Simulation summary

the zinc lead mercury sulfide Zn3PbHg2S6 (P1, No. 1) was studied in HSE, where its Debye temperature derived from elastic moduli equals 196.6 K. ordered Sn0.25Ge0.5Si0.25Se2 (P-4, No. 81) (+1% biaxial strain in the (100) plane, other dimensions held) was studied in HSE, where its theoretical smallest direct gap equals 2.731 eV, its ΔE vs. the undeformed cell equals 0.766 meV per atom and its mean in-plane stress (negative in compression) equals 0.481 GPa. Within r²SCAN+D3(BJ), Ti3Se4Te2 (P-6m2, No. 187) is found to have an E_f of -0.98 eV/atom. Within r²SCAN, Au6In5Bi (R32) (+1.5% uniaxial strain along [1-100]) is found to have a lattice constant a of 7.608 Å, a unit-cell edge length c of 16.71 Å, a density of 11.84 g/cm³, a mean nearest-neighbour (NN) spacing of 2.803 Å, a shortest Bi–neighbor distance in the first coordination shell of 2.973 Å and a first-shell Bi bond distance (max.) of 2.991 Å. In7P2As3Sb2 (R3m, No. 160) (+1.5% uniaxial strain along [0001]) was studied in HSE, where its theoretical band-gap energy equals 0.00 eV. Within WC, MgSc2Co (P4/mmm) is found to have a volume of 19.0 Å³/atom. CdSn2O2I2 (C2/m) was studied in DFT-LDA, where its theoretical band-gap energy equals 1.54 eV. the molybdenum boride Mo2B (P-31m, No. 162) was studied in LAK (remark: doubtful: it includes the strain energy of another functional's geometry), where its E_f equals -0.13 eV/atom. Experiment gives Mo2B (tetragonal, I4/mcm) a formation enthalpy of -106.8 kJ/mol.